Calculated properties

According to harmonic transition-state theory on r2SCAN+rVV10//rev-vdW-DF2, H loss from adsorbed AlH(CH3)2 to give Al(CH3)2* and H* on the Al/Co termination of CoAl(110) after preadsorption of 3.3 CH2CHCH2/nm² (surface cell area 0.91 nm²) (remark: the same calculation in rev-vdW-DF2 missed its lab check on clean surfaces' barriers; the slab's lower magnetic state isn't used) has a log10 k_fwd (s⁻¹) at 200 °C of 10.5, a log10 k_fwd (s⁻¹) at 300 °C of 10.9, a log10 k_fwd (s⁻¹) at 400 °C of 11.2, a log10(k_rev/s⁻¹) at 300 °C, per site at unit coverages of 8.7 and a log10 γ (reaction probability per gas-phase collision with the surface, no blocking by the layer, 300 °C) of 0.0.

At the harmonic transition-state theory on r2SCAN+rVV10//rev-vdW-DF2 level, the reaction Ir(CH2CHCHCH2)(Cp)* → Ir(CH2CHCHCH2)* + (Cp)* on Ir(211) precovered with 7.7 CO per nm² (surface cell area 1.82 nm²) (remark: the same calculation in rev-vdW-DF2 missed its lab check on clean surfaces' barriers; the barrier may be too high, as the path starts above the reactants' lowest state; DFT didn't follow the whole path; may be too fast, as any rise to the separated fragments isn't counted) shows a log10 k_fwd (s⁻¹) at 200 °C of -8.2, a log10 k_fwd (s⁻¹) at 300 °C of -4.6, a log10 k_fwd (s⁻¹) at 400 °C of -2.1 and a log10 γ (reaction probability per gas-phase collision with the surface, no blocking by the layer, 300 °C) of 0.0.

At the harmonic transition-state theory on rev-vdW-DF2 level, the reaction AlI3* → AlI2* + I* on Al/Ni-terminated NiAl(110) precovered with 3.7 (Cp) per nm² (1.64 nm² cell) (remark: this method missed its lab check on clean surfaces' barriers; an adsorbed state may be short-lived; it may split as it lands; the barrier may be too high, as the path starts above the reactants' lowest state; the saddle has no imaginary mode on a rigid slab; may be too fast, as any rise to the separated fragments isn't counted) shows a log10 k_fwd (s⁻¹) at 200 °C of -4.4, a log10 k_fwd (s⁻¹) at 300 °C of -1.5 and a log10 k_fwd (s⁻¹) at 400 °C of 0.6.

At the harmonic transition-state theory on RPBE//rev-vdW-DF2 level, the reaction NH* + O* → OH* + N* on Hf/N-terminated HfN(100) shows a log10 of the forward rate constant in s⁻¹ at 200 °C, per site at unit coverages of -1.0, a log10 of the forward rate constant in s⁻¹ at 300 °C, per site at unit coverages of 1.3, a log10 of the forward rate constant in s⁻¹ at 400 °C, per site at unit coverages of 2.8 and a log10(k_rev/s⁻¹) at 300 °C, per site at unit coverages of 10.4.

At the harmonic transition-state theory on optB88-vdW//rev-vdW-DF2 level, the surface reaction Ru(chd)(CO)3* -> Ru(cyclo[CH2CHCHCHCHCH])(CO)3* + H* on the (10-15) surface of Ru precovered with 5.9 NH per nm² (1.69 nm² cell, chd: 1,3-cyclohexadiene) (remark: the same calculation in rev-vdW-DF2 missed its lab check on clean surfaces' barriers; the layer rearranges into a higher form than its reference, and a lower one may exist; an adsorbed state may be short-lived; the search may have missed a lower arrangement of the layer; DFT didn't follow the whole path; may be too fast, as any rise to the separated fragments isn't counted) shows a log10 k_fwd (s⁻¹) at 200 °C of 0.4, a log10 k_fwd (s⁻¹) at 300 °C of 2.6 and a log10 k_fwd (s⁻¹) at 400 °C of 4.2.

According to harmonic transition-state theory on optB88-vdW//rev-vdW-DF2, SiF2* → SiF* + F* on Co/Si-terminated CoSi2(110) (remark: the same calculation in rev-vdW-DF2 missed its lab check on barriers) has a log10 k_fwd (s⁻¹) at 200 °C of 4.6, a log10 k_fwd (s⁻¹) at 300 °C of 6.0, a log10 k_fwd (s⁻¹) at 400 °C of 6.9, a log10(k_rev/s⁻¹) at 300 °C, per site at unit coverages of 5.8 and a log10 of the reactive sticking coefficient at 300 °C of 0.0.

At the harmonic transition-state theory on RPBE//rev-vdW-DF2 level, SiHOC(CH3)(CHC(CH3)(O))* → SiH* + acac* on Rh(100) (acac: acetylacetonate) (remark: the barrier may be too low, as DFT didn't follow the whole path) shows a log10 k_fwd (s⁻¹) at 200 °C of 10.4, a log10 k_fwd (s⁻¹) at 300 °C of 10.8, a log10 k_fwd (s⁻¹) at 400 °C of 11.1 and a log10(k_rev/s⁻¹) at 300 °C, per site at unit coverages of 6.3.

At the harmonic transition-state theory on r2SCAN+rVV10//rev-vdW-DF2 level, the reaction H2* → 2 H* on Si-terminated PtSi(011) (axes b < a < c) precovered with 15.8 Si per nm² (surface cell area 1.58 nm²) (remark: the same calculation in rev-vdW-DF2 missed its lab check on clean surfaces' barriers; the search may have missed a lower arrangement of the layer) shows a log10 k_fwd (s⁻¹) at 200 °C of 3.2, a log10 k_fwd (s⁻¹) at 300 °C of 4.2, a log10 k_fwd (s⁻¹) at 400 °C of 4.9 and a log10 of the reactive sticking coefficient at 300 °C of -6.8.